hexagonal ditantalum nitride in #162, DFT-r2SCAN optimised crystal structure | HSE06 hybrid DFT | areal ballistic conductance for transport normal to the (0001) plane: 0.610 ×10¹⁵ S/m² | areal ballistic conductance for transport normal to the (10-10) plane: 0.332 ×10¹⁵ S/m² | areal ballistic conductance for transport normal to the (11-20) plane: 0.340 ×10¹⁵ S/m² | areal ballistic conductance for transport normal to the (10-11) plane: 0.468 ×10¹⁵ S/m²
CaRh2Si2 in #139, DFT-r2SCAN optimised crystal structure | DFT (PBEsol) | areal ballistic conductance for transport normal to the (001) plane: 0.539 ×10¹⁵ S/m² | areal ballistic conductance for transport normal to the (100) plane: 0.431 ×10¹⁵ S/m² | areal ballistic conductance for transport normal to the (110) plane: 0.426 ×10¹⁵ S/m² | areal ballistic conductance for transport normal to the (101) plane: 0.448 ×10¹⁵ S/m² | areal ballistic conductance for transport normal to the (111) plane: 0.434 ×10¹⁵ S/m²
L12 Cu3Au | HSE06 hybrid DFT (remark: not checked against measurements) | areal ballistic conductance for transport normal to the (001) plane: 0.751 ×10¹⁵ S/m² | areal ballistic conductance for transport normal to the (110) plane: 0.810 ×10¹⁵ S/m² | areal ballistic conductance for transport normal to the (111) plane: 0.819 ×10¹⁵ S/m² | mean ballistic G/A, averaged over all planes: 0.790 ×10¹⁵ S/m²
Li2In in #63, r2SCAN cell and atomic positions, with b > a > c | LAK | areal ballistic conductance for transport normal to the (001) plane: 0.566 ×10¹⁵ S/m² | areal ballistic conductance for transport normal to the (100) plane: 0.477 ×10¹⁵ S/m² | areal ballistic conductance for transport normal to the (010) plane: 0.374 ×10¹⁵ S/m² | areal ballistic conductance for transport normal to the (110) plane: 0.472 ×10¹⁵ S/m² | areal ballistic conductance for transport normal to the (101) plane: 0.514 ×10¹⁵ S/m² | areal ballistic conductance for transport normal to the (011) plane: 0.560 ×10¹⁵ S/m²
LiIrGa2 in Fm-3m, r2SCAN structure | r2SCAN+SOC | areal ballistic conductance for transport normal to the (001) plane: 0.860 ×10¹⁵ S/m² | areal ballistic conductance for transport normal to the (110) plane: 0.859 ×10¹⁵ S/m² | areal ballistic conductance for transport normal to the (111) plane: 0.871 ×10¹⁵ S/m²
Y4PdGa12 in #229, DFT-r2SCAN optimised crystal structure | r2SCAN+SOC | areal ballistic conductance for transport normal to the (001) plane: 0.278 ×10¹⁵ S/m² | areal ballistic conductance for transport normal to the (110) plane: 0.277 ×10¹⁵ S/m² | areal ballistic conductance for transport normal to the (111) plane: 0.284 ×10¹⁵ S/m²
vulcanite copper(II) telluride, r2SCAN-optimized geometry with lattice parameters a < b < c | r2SCAN+SOC (remark: without dispersion, so weakly bound layers or chains may lie too far apart; the lattice has imaginary phonons at 295 K in one or more functionals) | areal ballistic conductance for transport normal to the (111) plane: 0.587 ×10¹⁵ S/m²
Ni2GeP in #57, crystal structure from r²SCAN, lattice constants ordered c < b < a | HSE06 hybrid DFT | areal ballistic conductance for transport normal to the (001) plane: 0.782 ×10¹⁵ S/m² | areal ballistic conductance for transport normal to the (100) plane: 0.611 ×10¹⁵ S/m² | areal ballistic conductance for transport normal to the (010) plane: 0.766 ×10¹⁵ S/m² | areal ballistic conductance for transport normal to the (110) plane: 0.709 ×10¹⁵ S/m² | areal ballistic conductance for transport normal to the (101) plane: 0.699 ×10¹⁵ S/m² | areal ballistic conductance for transport normal to the (011) plane: 0.721 ×10¹⁵ S/m²
YAgSn in P63mc, r2SCAN structure | DFT (PBEsol) | areal ballistic conductance for transport normal to the (0001) plane: 0.0769 ×10¹⁵ S/m² | areal ballistic conductance for transport normal to the (10-10) plane: 0.121 ×10¹⁵ S/m² | areal ballistic conductance for transport normal to the (11-20) plane: 0.125 ×10¹⁵ S/m² | areal ballistic conductance for transport normal to the (10-11) plane: 0.114 ×10¹⁵ S/m²
KAu4Sn6 in #70, r2SCAN-optimized geometry with lattice parameters a < b < c | LAK | areal ballistic conductance for transport normal to the (001) plane: 0.162 ×10¹⁵ S/m² | areal ballistic conductance for transport normal to the (100) plane: 0.315 ×10¹⁵ S/m² | areal ballistic conductance for transport normal to the (010) plane: 0.338 ×10¹⁵ S/m² | areal ballistic conductance for transport normal to the (110) plane: 0.326 ×10¹⁵ S/m² | areal ballistic conductance for transport normal to the (101) plane: 0.304 ×10¹⁵ S/m² | areal ballistic conductance for transport normal to the (011) plane: 0.323 ×10¹⁵ S/m²
α-molybdenum disilicide in #139, DFT-r2SCAN optimised crystal structure | r2SCAN+SOC | areal ballistic conductance for transport normal to the (001) plane: 0.120 ×10¹⁵ S/m² | areal ballistic conductance for transport normal to the (100) plane: 0.108 ×10¹⁵ S/m² | areal ballistic conductance for transport normal to the (110) plane: 0.113 ×10¹⁵ S/m² | areal ballistic conductance for transport normal to the (101) plane: 0.125 ×10¹⁵ S/m² | areal ballistic conductance for transport normal to the (111) plane: 0.121 ×10¹⁵ S/m²
NaAuSn in #62, structure optimized with r2SCAN, axes chosen so that c > a > b | r2SCAN+SOC | areal ballistic conductance for transport normal to the (111) plane: 0.312 ×10¹⁵ S/m²
ScNi2Ga in #225, DFT-r2SCAN optimised crystal structure | r2SCAN meta-GGA | areal ballistic conductance for transport normal to the (001) plane: 0.759 ×10¹⁵ S/m² | areal ballistic conductance for transport normal to the (110) plane: 0.866 ×10¹⁵ S/m² | areal ballistic conductance for transport normal to the (111) plane: 0.935 ×10¹⁵ S/m²